With VASP (PBE), we obtain for the Si(111) surface with 2/3 ML of H and 1/3 ML of I at a strain of +0.5% a grafting energy of -0.247 eV per site, an ionisation potential of 4.99 eV and an electron affinity of 4.45 eV.
With our DFT code (LDA), we obtain for ⅔ F + ⅓ N on Ge(111) at −2% strain a grafting energy of 0.772 eV per site, an ionisation potential of 6.36 eV and an electron affinity of 6.36 eV.
With DFT (PBEsol), we obtain for the 1:1:1 Cl/F/H-terminated diamond (111) surface (ε = +1%) a grafting energy of 0.841 eV per site.
With DFT (PBEsol), we obtain for CN on Si(111) at −2.3% strain a grafting energy of 0.105 eV per site.
Calculations on CN on the C face of 3C-SiC(111) at −3% strain with our DFT code (LDA) yield a grafting energy of 0.756 eV per site, an ionisation potential of 11.5 eV and an electron affinity of 10.4 eV.
With DFT (PBEsol), we obtain for Br-terminated Si-face 3C-SiC(111) under −1.4% strain a grafting energy of 0.269 eV per site.